DFT results

Compound; Symmetry; System; Method; Remark; Result
O vacancy holding two H in amorphous Ga-Zn oxide (Ga:Zn = 1:5); -; averaged over sites; hybrid DFT (HSE06); "a learned potential made the glass; not checked against measurements; the RPA puts such levels lower in energy"; "(2+/0) transition level below the conduction band 0.02 eV; (+2/0) charge transition level below the conduction band minimum, after any downhill hop in each charge state 0.04 eV"
interstitial O2 molecule in amorphous In-Ga-Zn oxide (In:Ga:Zn = 1:1:2); -; averaged over sites neighbouring voids; DFT (r2SCAN); "a learned potential made the glass; not checked against measurements, and a related check on crystals missed"; (0/-) acceptor level below the conduction band 0.40 eV
oxygen vacancy (V_O) in amorphous indium gallium zinc oxide with In:Ga:Zn = 2:1:3; -; averaged over sites; HSE06 (relaxed in HSE06); "a learned potential made the glass; not checked against measurements; the RPA puts such levels lower in energy; leaves out sites that trap nothing, so probably too deep for the whole film; some of its traps are shallow in r2SCAN, and may ionise in a larger cell"; (2+/0) transition level below the conduction band -0.28 eV
alpha-As2Te3; C2/m; C on As's site, on the 4i site with 3 Te neighbours at a mean 2.67 Å; hybrid DFT (HSE06); "a lower state may be missing; spin-orbit coupling matters here, and is left out; this method missed its lab check"; (+/0) donor level below the conduction band 0.27 eV
Cl on N's site beside Cl on N's site in free-standing monolayer h-BN; -; -; r2SCAN+rVV10+SOC; "the same atoms are lower as another defect; the conduction band edge is a weakly bound state; an unsure charge correction; such values missed their lab check"; "(2+/+) double donor level below the conduction band 6.12 eV; (-/2-) double acceptor level below the conduction band -0.63 eV"
(O2)_i in a-GaZnO (Ga:Zn = 5:1); -; void-adjacent site where it sits as triplet O2 in charge state 0, neither O bonded to a metal; DFT (r2SCAN); "a learned potential made the glass; not checked against measurements, and a related check on crystals missed; one site in one model"; "(0/2-) transition level below the conduction band 0.90 eV; (0/-) acceptor level below the conduction band 1.21 eV; (-/2-) double acceptor level below the conduction band 0.59 eV"
interstitial O in amorphous InGaZnO4; -; at a site where it rests at charge 0 as a peroxide ion, with O bonded to Ga at 2.04 Å, Zn at 2.16 Å, In at 2.27 Å, and O bonded to Ga at 2.06 Å, Ga at 2.15 Å, In at 2.42 Å; HSE06 (relaxed in HSE06); "a learned potential made the glass; not checked against measurements, and a related check on crystals missed; the RPA puts such levels lower in energy; one site in one model; includes a lasting rearrangement of the glass"; (0/2-) transition level below the conduction band 1.02 eV
H interstitial in 1:1:1 (In:Sn:Zn) amorphous In-Sn-Zn oxide; -; mean of the samples; HISS; "a learned potential made the glass; not checked against measurements; some of its traps are shallow in r2SCAN, and may ionise in a larger cell"; energy of the conduction band minimum relative to the (+1/-1) transition level, between each charge state's most favourable site -0.46 eV
O vacancy in amorphous In–Sc–O with a cation ratio In:Sc of 5:1; -; averaged over sites; DFT (r2SCAN); "a learned potential made the glass; not checked against measurements; the RPA puts such levels lower in energy; leaves out sites that trap nothing; at some sites another trap is over 1 eV lower"; "(2+/0) transition level below the conduction band -0.54 eV; (+2/0) charge transition level below the conduction band minimum, after any downhill hop in each charge state -0.70 eV; EC − ε(+2/0), both charge states at one site -0.26 eV"
H interstitial in amorphous In-Sn-O (In:Sn = 5:1); -; averaged over sites; HSE06 (relaxed in HSE06); "a learned potential made the glass; not checked against measurements; the RPA puts such levels lower in energy"; level depth EC − ε(+1/-1) with charge -1 limited to the hydride form -1.46 eV
interstitial O in amorphous In-Ga oxide (In:Ga = 1:5); -; at a site where it rests at charge 0 as a peroxide ion, with O bonded to Ga at 2.00 Å, Ga at 2.09 Å, and O bonded to Ga at 1.87 Å, Ga at 1.99 Å; HSE06 (relaxed in HSE06); "a learned potential made the glass; not checked against measurements, and a related check on crystals missed; one site in one model; includes a lasting rearrangement of the glass"; "(0/-) acceptor level below the conduction band 0.83 eV; (0/2-) transition level above the valence band 1.84 eV; (0/-) acceptor level above the valence band 2.40 eV"
2H-molybdenum diselenide; -; C_i; hybrid DFT (HSE06); "a lower state may be missing; a charge may not be stable; this method missed its lab check"; (-/2-) double acceptor level below the conduction band 0.37 eV
orthorhombic Sb2Se3; Pnma; B on Sb's site, on the 4c site with 6 Se neighbours at a mean 2.95 Å; DD-RSH-CAM; "a charge may not be stable; a lower state may be missing"; (0/2-) transition level below the conduction band 0.09 eV
BiSbTe3; P2/m; Ta_Bi, ordered alloy; hybrid DFT (HSE06); "an unsure finite-size correction; spin-orbit coupling matters here, and is left out; less sure for a partly filled d or f shell; a charge may not be stable; this method missed its lab check"; (+/0) donor level below the conduction band 0.11 eV
oxygen vacancy (V_O) in amorphous indium tungsten zinc oxide with In:W:Zn = 3:1:2; -; O environment 3In + 1Zn, 3-site mean; hybrid DFT (HSE06); "a learned potential made the glass; not checked against measurements; the RPA puts such levels lower in energy; single trapped electrons weren't searched, and may be lower in hybrids; some of its traps are shallow in r2SCAN, and may ionise in a larger cell; at some sites another trap is over 1 eV lower"; "(2+/0) transition level below the conduction band 0.28 eV; (+2/0) charge transition level below the conduction band minimum, after any downhill hop in each charge state 0.09 eV"
Cl_O in amorphous In-Zn oxide (In:Zn = 1:2); -; averaged over sites; HISS; "a learned potential made the glass; not checked against measurements; some of its traps are shallow in r2SCAN, and may ionise in a larger cell"; (+/-) transition level below the conduction band -0.57 eV
F_O in amorphous In-Zn oxide (In:Zn = 1:3); -; O site, first shell in the undefected cell: 2 Zn at 1.99, 2.02 Å + 2 In at 2.13, 2.30 Å; DFT (r2SCAN); "a learned potential made the glass; not checked against measurements; one site in one model; one of its charges may have a lower form; includes a lasting rearrangement of the glass; in a larger cell the conduction band may take its electrons"; (+/-) transition level below the conduction band -1.30 eV
F_O in amorphous Ga-Zn oxide (Ga:Zn = 1:2); -; at an O position whose bonds measured 1.83 and 1.85 Å to Ga and 1.99 Å to Zn before the defect was introduced; HSE06 (relaxed in HSE06); "a learned potential made the glass; not checked against measurements; one site in one model; one of its charges may have a lower form; includes a lasting rearrangement of the glass"; (+/-) transition level below the conduction band -0.52 eV
interstitial H in amorphous In-Si oxide (In:Si = 14:1); -; mean over sites; hybrid DFT (HSE06); "a learned potential made the glass; not checked against measurements; the RPA puts such levels lower in energy; some of its traps are shallow in r2SCAN, and may ionise in a larger cell"; "(+/-) transition level below the conduction band -1.22 eV; (+1/-1) charge transition level below the conduction band minimum, after any downhill hop in each charge state -1.22 eV"
H interstitial in amorphous Sn-Zn-O (Sn:Zn = 2:1); -; averaged over sites; DD-PBE0; "a learned potential made the glass; not checked against measurements; some of its traps are shallow in r2SCAN, and may ionise in a larger cell"; "(+/-) transition level below the conduction band -0.37 eV; (+1/-1) charge transition level below the conduction band minimum, after any downhill hop in each charge state -0.42 eV"
disilicon dinitride oxide; Cmc2_1; Al_i; r2SCAN with HSE06 band edges; "a lower state may be missing; an unsure finite-size correction; the host's gap may be too narrow"; (2-/3-) triple acceptor level below the conduction band 1.01 eV
H interstitial in amorphous In-Mg-O (In:Mg = 5:1); -; mean of the samples; DFT (r2SCAN); "a learned potential made the glass; not checked against measurements; the RPA puts such levels lower in energy; some of its traps are shallow in r2SCAN, and may ionise in a larger cell"; energy of the conduction band minimum relative to the (+1/-1) transition level, between each charge state's most favourable site -1.08 eV
interstitial O in amorphous In-Ga oxide (In:Ga = 2:1); -; at a site where it rests at charge 0 as a peroxide ion, with O bonded to Ga at 2.14 Å, In at 2.24 Å, In at 2.44 Å, and O bonded to Ga at 2.05 Å, In at 2.23 Å, In at 2.40 Å, In at 2.63 Å; hybrid DFT (HSE06); "a learned potential made the glass; not checked against measurements, and a related check on crystals missed; a single hole may be bound too weakly; one site in one model; a lower form of another sort isn't counted"; "(0/-) acceptor level below the conduction band 1.09 eV; (0/-) acceptor level above the valence band 1.42 eV"
ordered Ge0.25Si0.75; P-4m2; K_Si, ordered alloy, Wyckoff position 2g with 2 Si and 2 Ge neighbors at an average distance of 2.38 Å; DD-RSH-CAM; "a charge may not be stable; this method missed its lab check"; (0/2-) transition level below the conduction band 0.01 eV
2H-molybdenum disulphide; -; Fe_i; hybrid DFT (HSE06); "a lower state may be missing; less sure for a partly filled d or f shell; this method missed its lab check"; "(2+/+) double donor level below the conduction band 0.89 eV; (+/0) donor level below the conduction band 0.14 eV"
WO3; P21/c; Ru on W's site; hybrid DFT (HSE06); "less sure for a partly filled d or f shell; a charge may not be stable; a lower state may be missing; the host's gap is unsure"; (3-/4-) transition level below the conduction band 0.21 eV
N on O's site in amorphous In-Ga-Zn oxide (In:Ga:Zn = 1:2:1); -; at an O site originally bonded to Ga at 1.82 Å, Ga at 1.87 Å, In at 2.08 Å; HSE06 (relaxed in HSE06); "a learned potential made the glass; not checked against measurements, and a related check on crystals missed; one site in one model; includes a lasting rearrangement of the glass"; "(+/0) donor level below the conduction band 1.31 eV; (+/-) transition level above the valence band 1.80 eV; (+/0) donor level above the valence band 1.48 eV"
interstitial H in amorphous In2O3 (in cells of 150 atoms); -; N = 150 atoms, sample 5; HSE06 (relaxed in HSE06); "a learned potential made the glass; not checked against measurements; the RPA puts such levels lower in energy"; "position of the (+1/-1) defect level below the bottom of the conduction band (energetically most favourable site for each charge, hydride centres only at -1) -1.52 eV; energy of the conduction band minimum relative to the (+1/-1) transition level, between each charge state's most favourable site -1.33 eV"
LiNbO3-type lithium tantalate; -; H_O; hybrid DFT (HSE06); "the host's gap is unsure; this method missed its lab check"; (+/0) donor level below the conduction band 0.43 eV
trigonal tellurium; P3_121; Zn_i; DD-RSH-CAM; "an unsure finite-size correction; a lower state may be missing; spin-orbit coupling matters here, and is left out; a charge may not be stable; this method missed its lab check"; (2+/0) transition level below the conduction band 0.12 eV
H interstitial in 3:1:2 (In:Al:Zn) amorphous In-Al-Zn oxide; -; mean of the samples; DD-PBE0; "a learned potential made the glass; not checked against measurements; some of its traps are shallow in r2SCAN, and may ionise in a larger cell"; energy of the conduction band minimum relative to the (+1/-1) transition level, between each charge state's most favourable site -0.19 eV
Cl on O's site in amorphous Ga-Zn oxide (Ga:Zn = 1:1); -; at an O site originally bonded to Ga at 1.86 Å, Ga at 1.87 Å, Zn at 1.93 Å; hybrid DFT (HSE06); "a learned potential made the glass; not checked against measurements; one site in one model; the ion has left its site, so it's more like an interstitial near a neutral vacancy"; (+/-) transition level below the conduction band -0.29 eV